## bare Ru(0001) slab, reaction CoCp2 → C10H9Co* + H* (by C-H scission; CoCp2 = bis(cyclopentadienyl)cobalt) at a full inhibitor layer of acetylacetone (enol) (bound by Hacac → C5H7O2* + ½ H2; 2.5 per nm²), simulation cell cross-section 1.57 nm²
rev-vdW-DF2//r2SCAN+rVV10 results
remark: not checked against measurements; an unconfirmed saddle; the inhibitors move aside, over an unknown barrier
TS energy relative to separated reactants: 0.01 eV
activation energy E_a referenced to the adsorbed state: 0.91 eV
inhibitor-induced shift in transition-state energy (inhibited minus uninhibited surface, each at its best site): 1.44 eV

## clean (100) surface of TiN, reaction [C2H5O]* + Ru(chd)(CO)3 → [C2H5O]Ru(chd)(CO)2* + CO (Ru(chd)(CO)3 = tricarbonyl(1,3-cyclohexadiene)ruthenium) at a full inhibitor layer of ethanol (bound by EtOH → C2H5O* + ½ H2; 6.7 per nm²), simulation cell cross-section 1.78 nm²
r2SCAN+rVV10 results
remark: not checked against measurements; from a constrained structure, not a true saddle
TS energy relative to separated reactants: 5.15 eV